[PW6B95-D3(BJ)//ωB97X-D3(BJ)] reactant-side complex (Si(OCH3)3(CH2CH2CH3) + Si(OH)(OSiH3)3 → Si(OH)(OCH3)2(CH2CH2CH3) + Si(OCH3)(OSiH3)3, gas phase), singlet; second reactant: a molecular model of a lone silanol; surface modeled: silica (remark: not checked against measurements): 298 K enthalpy referenced to the isolated reactants = -55.8 kJ/mol
[binary-encounter-Bethe (BEB) theory on G0W0 levels//ωB97X-D3(BJ)] gaseous SbO2Br, name: bromodioxoantimony (remark: this method missed its lab check): σ_max (total electron-impact ionization) = 10.8 Å²
[rev-vdW-DF2] the reaction Ti(CH3CH(CH3)O)4(g) → Ti(s) + 4 C2H2(g) + 4 CO(g) + 10 H2(g) (remark: this method missed its lab check, putting depositions too far uphill): reaction energy (electronic) = 24.78 eV, Gibbs free energy change at 200 °C for gaseous reactants and products each at 1 bar = 10.69 eV, Gibbs free energy change at 300 °C for gaseous reactants and products each at 1 bar = 8.33 eV, Gibbs free energy change at 400 °C for gaseous reactants and products each at 1 bar = 5.95 eV
[r2SCAN+rVV10//rev-vdW-DF2] Rh(CH2CHCH2)(CO)2* → Rh(CH2CHCH)(CO)2* + H* on Al/Rh-terminated RhAl(110) with 2.0 preadsorbed CH3CH(CH2)CH3 per nm², 1.01 nm² cell (remark: the same calculation in rev-vdW-DF2 missed its lab check on clean surfaces' barriers; the layer rearranges into a higher form than its reference, and a lower one may exist; the barrier may be too high, as the path starts above the reactants' lowest state): barrier height from the adsorbed reactant to the transition state = 0.96 eV
[r2SCAN on HSE06 geometries] alpha-Al2O3 (R-3c), Ca on Al's site next to Cl on O's site, charge +2, spin 1, about C1 symmetry, nucleus: O with 4 Al at 1.87 to 2.24 Å and 1 O at 2.11 Å, with the most spin: ¹⁷O quadrupole coupling constant = -8.42 MHz, integrated spin magnetization in the atom's Voronoi volume = 0.514 electrons
[r2SCAN+rVV10] bare Ru(0001) surface, band of the antisymmetric deformation of CH3 bonded to N (mixed with the umbrella of CH3 bonded to N; the lower in wavenumber of 2 such; 4 modes per cell) at the reacting site after the step Ta(NMe2)5 → Ta(NMe2)4* + NMe2*, 1.0 nm² cell (remark: not checked against measurements; the product may have lower forms): integrated IR absorption intensity per cell, polarised along the surface normal = 0.2 km/mol
[ωB97M-V/SMD//B3LYP-D4] second transition state in the aqueous cleavage of the Si-O bond of Si(OH)3-OB(OH)2 (a cluster model of borosilicate glass) by HF2⁻ with NH4⁺, 3 further explicit waters, etchant at 1 mol/L, its parts already together, associative path; at this point: 2 H transfers: Si–O(leaving group) Wiberg bond index = 0.41, central Si atomic charge (IAO) = 1.93 e, IAO-derived partial atomic charge on the O being displaced = -0.77 e
[LAK on r2SCAN geometries] amorphous In-Ga-Zn oxide (In:Ga:Zn = 2:3:1), Ga atom (neighbours O at 1.87, 1.96, 1.97, 1.98 and 2.05 Å; nearest metal In at 3.04 Å; 3.98 Å from the defect) at an O vacancy (charge +2; the missing O was bonded to 4 In; nearest metals In at 2.0 Å, In at 2.3 Å, In at 2.3 Å, In at 2.4 Å and Ga at 3.8 Å) (remark: such values missed their lab check; a learned potential made the glass; includes a lasting rearrangement of the glass): ⁷¹Ga QCC (C_Q) = 14.0 MHz, η (EFG) = 0.34
[HSE06-D3(BJ)//r2SCAN+rVV10] hydroxylated anatase TiO2(001) carrying 4.7 singly coordinated OH per nm², etch step *Ti + *OH + HCl(g) → *Ti-Cl + H2O(g) (HCl turning OH into H2O), 1.28 nm² cell (remark: not checked against measurements): ΔE_ads before reaction (negative if bound) = -0.54 eV, energy change of reaction, separated reactants to products after desorption = 1.35 eV, energy of the adsorbed product state with respect to the separated reactants = -0.39 eV
[PBEsol on HSE06 geometries] ordered Hf0.5Zr0.5O2 (#7), H_i–W_Hf center, polar orthorhombic phase, Hf and Zr in alternate (001) planes, charge -1, spin 1, about C1 symmetry, nucleus: W with 1 H at 1.70 Å and 6 O at 2.05 to 2.20 Å, part of the defect and with the most spin (remark: transition-metal guests' couplings missed their lab check; much of the isotropic part may be the PAW potential's error; the PAW potential made test molecules' isotropic parts too large; the orbital term is left out, and may be large; the isotropic part lacks core polarization): tungsten-183 isotropic HFCC = -89.6 MHz
[LDA] Pca2₁ Hf0.5Zr0.5O2 with 6.25% Ba on cation sites, compensated by vacancies on 3.12% of O sites, (111) film at +2% biaxial strain, one quasi-random Hf15Zr15Ba2O62 cell, lowest unconstrained path found for polarization reversal in 32 formula units (remark: not checked against measurements; the polar phase is strongly distorted; may be too low): ΔE_sw (switching barrier) = 42.4 meV per formula unit
[HSE06] monoclinic HfO2 (#14), S_O–Al_Hf center, charge 0, spin 1/2, on the O site with 3 Hf at a mean 2.08 Å, about C1 symmetry, nucleus: Al with 4 O at 1.76 to 2.09 Å and 1 S at 2.25 Å, part of the defect, 2.25 Å from the atom with the most spin (remark: this charge is never the stable one): quadrupole coupling constant C_Q(²⁷Al) = -7.47 MHz, quadrupole asymmetry parameter = 0.61, integrated spin magnetization in the atom's Voronoi volume = -0.003 electrons, s-projected spin magnetization within the atom's PAW sphere = -0.001 electrons, net p-electron spin within the atom's projector augmented-wave sphere = -0.001 electrons